DFT results

Formula, Case, Method, Remark, Result
Ru(0001) (clean surface), "surface Ru atom (bonded to H and 9 Ru, and to C of the adsorbate; level with the adsorbate-free surface's top heavy atom; one of 2 alike) beside the adsorbed product of the step ZnEt2 → ZnEt* + Et*, θ = 0.99 nm⁻²", PBEsol ΔSCF on r2SCAN+rVV10 geometries, "its lab check passed, but had no case like this; the product may have lower forms", Fermi-referenced Ru 3d5/2 XPS binding energy calibrated to a single measured peak 279.81 eV; Ru 3d5/2 core-level shift with respect to the substrate line -0.18 eV
bare RuAl(110), "surface Ru atom (bonded to 6 Al and 4 Ru, and to 2 C and Ru of the adsorbate; 0.2 Å above the adsorbate-free surface's top heavy atom) beside reacted Ru(EtCp)2 (split into C14H17Ru (on Al and Ru) and H (on Ru)), coverage 1.00 per nm²", PBEsol ΔSCF on r2SCAN+rVV10 geometries, "its lab check passed, but had no case like this; its calibration, in a metal, may not carry over; other products may be lower", Fermi-referenced Ru 3d5/2 XPS binding energy calibrated to a single measured peak 279.14 eV